Calculated properties

Nb2Ti3C5 [#12], (1 1 0) surface, t_film = 8.7 Å
functional: DFT (r2SCAN)
surface energy σ: 3.67 J m-2

Fe2Pd8Ag [C2/m]
functional: EAM (force field)
Hill shear modulus: 49.85 GPa
Young's modulus (Voigt–Reuss–Hill average): 137.2 GPa
isotropic Poisson ratio (VRH): 0.376
longitudinal acoustic velocity (polycrystalline average): 4.723 km s⁻¹
isotropic aggregate VS: 2.104 km s⁻¹
Debye characteristic temperature from elastic data: 290.8 K

HfVSe3Te [Cm]
functional: r2SCAN+D3(BJ)
electronic density of states near the Fermi level (within about 0.2 eV): 0.388 states/eV per atom
spin polarisation near the Fermi level: 61.22 %
highest spin magnetic moment among all atomic sites: 1.628 Bohr magnetons

In3GeO6 [#36], Sn replacing In (5-fold site), 1/12 substitution
functional: r2SCAN+SOC
electronic density of states near the Fermi level (within about 0.4 eV): 0.085 states/eV per atom

LaIr3Pt2 [#191], Au replacing Pt, 1/12 substitution
functional: hybrid DFT (HSE06)
remark: doubtful: it includes the strain energy of another functional's geometry
substitution energy: 0.73 eV

OsClBr3 [#9]
functional: HISS
calculated largest Eg near the Fermi energy: 1.645 eV
calculated E_LUMO − E_HOMO: 1.645 eV
highest spin magnetic moment among all atomic sites: 1.355 Bohr magnetons

Nb5Ru3 [P4/mmm], (110) surface, 11.2 Å film
functional: r2SCAN+SOC
WF: 4.27 eV

ordered W0.5Mo0.5, (100) slab, t ≈ 8 Å, outermost Mo atoms replaced with Nb
functional: DFT-PBEsol
electronic density of states near the Fermi level (within about 0.2 eV): 0.880 states/eV per atom

CaPdPtAu4 [#119]
functional: r2SCAN-L
electronic density of states near the Fermi level (within about 0.4 eV): 0.400 states/eV per atom
ΔH_mix relative to CaPd2Au4 (I4/mmm) and CaPt2Au4 (I4/mmm): -1.247 meV/atom

TbCuSi [#194], neutral Tb vacancy defect, 24-atom simulation cell
functional: DFT (r2SCAN)
electronic density of states near the Fermi level (within about 0.4 eV): 0.576 states/eV per atom
spin polarisation near the Fermi level: -28.61 %
net μ_spin per cell: 43.1 Bohr magnetons
highest spin magnetic moment among all atomic sites: 5.898 Bohr magnetons

Cs3As2Cl9 [#164], Ba replacing Cs (site 2 of 2), 1/6 substitution
functional: hybrid DFT (HSE06)
substitution energy: -1.07 eV

Hf2ZrIrAu2Al3 [#38], neutral Hf on the Al site (site 2 of 2), 36-atom simulation cell
functional: vdW-DF-C09
electronic density of states near the Fermi level (within about 0.4 eV): 0.525 states/eV per atom

Y5Ru4Ni [P4/mmm], (110) surface, 4.8 Å film
functional: OFR2
remark: doubtful: it includes the strain energy of another functional's geometry
surface energy σ: 1.37 J m-2

Sc4InGaN2 [P-6m2], S substituting for N, 1 in 8
functional: DFT-PBEsol
substitution energy: 0.77 eV

ordered In0.75Ga0.25Se0.75S0.25, Sn replacing Ga in a sheet, 1/4 substitution
functional: DFT (r2SCAN)
remark: doubtful
substitution energy: 1.43 eV

ordered In0.5Ga1.5NAs [#35], Si replacing In, 1/4 substitution
functional: DFT (r2SCAN)
electronic density of states near the Fermi level (within about 0.4 eV): 0.082 states/eV per atom

LaAg2Zn [#166], (10-10) surface, t_film = 7.9 Å
functional: hybrid DFT (HSE06)
calculated VBM–CBM gap: 0.00 eV

WPtAu [#129], (1 0 1) surface, t_film = 8.1 Å
functional: DFT (r2SCAN)
surface energy σ: 1.93 J m-2

Ca2MnSbO6 [#12]
functional: PBEsol+DMFT
remark: not the ground state
maximum long-time d-shell magnetic moment in the paramagnetic phase: 3.888 Bohr magnetons
largest unscreened (instantaneous) d-shell local moment: 3.967 Bohr magnetons

NaCdPS4 [#82], (1 0 0) surface, t_film = 12.8 Å
functional: TASK
E_vac − E_CBM: 2.76 eV

MgTe [#166], nanosheet, 1-layer
functional: HSE06+D3
E_vac − E_CBM: 2.76 eV

LaCu2Ag2Si2 [#10]
functional: DFT (r2SCAN)
average distance from Cu to its 2 nearest neighbors: 2.433 Å

BaSr2Ca4 [P3m1], neutral Ba-on-Ca antisite (next to 3 Ba, 6 Ca and 3 Sr), 28-atom cell, from the pure elements
functional: DFT (r2SCAN)
formation enthalpy: 0.02 eV

hexagonal Mg3BN3, Cr replacing B, 1/8 substitution
functional: DFT (r2SCAN)
a-axis length: 3.537 Å
c-axis length: 16.25 Å
mean dopant–neighbour distance over the 2 closest atoms: 1.754 Å
volumetric strain based on volume per atom: 1.671 %

Zr2Si [#139], (1 0 0) surface, t_film = 7.7 Å
functional: hybrid DFT (HSE06)
electronic density of states near the Fermi level (within about 0.2 eV): 0.838 states/eV per atom

KLi2F3 [#139], (1 0 0) surface, t_film = 3.8 Å
functional: hybrid DFT (HSE06)
E_vac − E_CBM: 0.92 eV

CdHg5STe5 [#8], neutral interstitial H atom, 36-atom supercell, elemental reference states
functional: DFT (LDA)
remark: doubtful: it includes the strain energy of another functional's geometry
formation enthalpy: 0.15 eV

CoNiCu4 [#8], (0 1 0) surface, t_film = 6.1 Å
functional: hybrid DFT (HSE06)
remark: doubtful: it includes the strain energy of another functional's geometry
surface energy σ: 1.54 J m-2

Mg4AgCu [#97], (1 0 0) surface, t_film = 16.2 Å
functional: hybrid DFT (HSE06)
electronic density of states near the Fermi level (within about 0.2 eV): 0.343 states/eV per atom

Bi2Te3-type In2Te3
functional: r2SCAN+rVV10
a-axis length: 4.269 Å
c-axis length: 29.30 Å
experiment: a = 4.27, c = 29.65 Å (tetradymite type, high-pressure phase)

NiCuAl2 [#225], (1 1 0) surface, t_film = 10.3 Å
functional: hybrid DFT (HSE06)
WF: 4.78 eV

HfTaC2 [#129], (1 1 0) surface, t_film = 9.0 Å
functional: r2SCAN+SOC
electronic density of states near the Fermi level (within about 0.2 eV): 0.205 states/eV per atom